DFT results

DFT-LDA predicts that Rb₂CsIrO₆ (Fm3̄m, No. 225) (remark: doubtful) has a harmonic mean of the directional hole effective masses of 7.255 m0.
DFT (PBEsol) predicts that CdHgZn₃S₅ (Imm2, No. 44) has a harmonic mean of the directional hole effective masses of 0.290 m0, an arithmetic mean of the Voigt and Reuss shear moduli of 25.53 GPa, a Hill-averaged Young's modulus of 68.38 GPa, a ν_H of 0.339 and a longitudinal sound speed in the polycrystalline material of 4.493 km s⁻¹.
rVV10 predicts that ZrSn2S5Se (P3m1) has a harmonic mean of the directional hole effective masses of 0.638 m0, an arithmetic mean of the Voigt and Reuss shear moduli of 20.62 GPa, a Hill-averaged Young's modulus of 52.09 GPa, an elastic stiffness constant C11 of 116.9 GPa and an elastic stiffness constant C12 of 30.50 GPa.
SOGGA gives Cs₂RbPF₆ (Fm3̄m, No. 225) a harmonic mean of the directional hole effective masses of 1.565 m0, an arithmetic mean of the Voigt and Reuss shear moduli of 12.00 GPa, a Hill-averaged Young's modulus of 32.27 GPa, an elastic stiffness constant C11 of 67.21 GPa and an elastic stiffness constant C12 of 18.25 GPa.
MGGAC predicts that TiHfS₃Se (P3m1, No. 156) has a harmonic mean of the directional hole effective masses of 0.235 m0.
DFT (PBEsol) gives CuInSiO₄ (Imma, No. 74) (remark: doubtful: the gap is so narrow that the bands may be inverted) a harmonic mean of the directional hole effective masses of 1.077 m0.
HSE06 hybrid DFT gives RbZnScBr₆ (P312, No. 149) (remark: doubtful) a harmonic mean of the directional hole effective masses of 2.025 m0.
DFT (PBEsol) predicts that B₄P₂AsSb (P4̄m2, No. 115) has a harmonic mean of the directional hole effective masses of 0.250 m0, an arithmetic mean of the Voigt and Reuss shear moduli of 126.4 GPa, a Hill-averaged Young's modulus of 292.9 GPa, an elastic stiffness constant C11 of 329.5 GPa and an elastic stiffness constant C12 of 24.86 GPa.